{"formula": "ZrTiNi8As4", "sg": "Cmmm", "xc": "LAK", "remark": "doubtful: it includes the strain energy of another functional's geometry", "alloy formation enthalpy from the P42/mnm parent compounds ZrNi4As2 and TiNi4As2 [meV/atom]": -1.839}